crystal; space group; theory; result
Fe7Pt; Im-3m; DFT-r2SCAN; "shear modulus 82.8 GPa; Young's modulus 218 GPa; ν 0.31; ρ_calc 9.84 g cm⁻³; bulk modulus under hydrostatic loading 196 GPa; universal elastic anisotropy (AU) 0.49"
AsNb5Si2; I4/mcm, tetragonal; DFT-r2SCAN; "Nb 4d projected DOS at the Fermi level (states/eV per Nb atom) 0.70; Si 3p projected DOS at the Fermi level (states/eV per Si atom) 0.095; As 4s projected DOS at the Fermi level (states/eV per As atom) 0.012; As 4p projected DOS at the Fermi level (states/eV per As atom) 0.080"
Mg11PtY; C2/m, monoclinic; DFT-r2SCAN; "spectral width of the indefinite-permittivity range 0.00 eV; average imaginary part of the interband relative permittivity (800–2500 nm) 49"
Ge2SiSr2Zn; P63/mmc, hexagonal; DFT-r2SCAN; cell volume per atom 24.5 Å3/atom